| Formula | Space group | Case | Method | Remark | Formation energy [eV] |
|---|---|---|---|---|---|
| Hf2S3Te | - | neutral S vacancy (site 1 of 3) in a sheet, 36-atom cell, μi = μi(pure element) | hybrid DFT (HSE06) | doubtful: it includes the strain energy of another functional's geometry | 4.24 |
| In4Rh | P2/m, No. 10 | neutral In-on-Rh antisite, In-rich limit, 30-atom supercell | r2SCAN+SOC | doubtful: it includes the strain energy of another functional's geometry | 0.50 |
| MoWS2Te2 | - | neutral W vacancy in a sheet, 36-atom cell, μi = μi(pure element) | DFT (PBEsol) | - | 4.59 |
| Ni4Fe3Mn | P2/m, No. 10 | neutral Fe vacancy (next to 3 Fe, 1 Mn and 8 Ni), 32-atom cell, μi = μi(pure element) | PET-OMat-S (machine-learned potential) | - | 1.71 |
| SnGe5N8 | I-4, No. 82 | neutral N vacancy (next to 3 Ge), 28-atom cell, μi = μi(pure element) | DFT (PBEsol) | - | 2.51 |
| MoCs2Cl4I2 | I4/mmm, No. 139 | neutral Cl vacancy, 36-atom cell, μi = μi(pure element) | DFT (PBEsol) | - | 1.92 |
| MgPd5Ga | P4/mmm | neutral Mg-on-Pd antisite (12-fold site), 28-atom cell, from the pure elements | DFT (r2SCAN) | - | -1.28 |
| NiMgF5 | C2/c, No. 15 | neutral interstitial O, 28-atom cell, μi = μi(pure element) | GAM | not the ground state; doubtful: it includes the strain energy of another functional's geometry | 2.59 |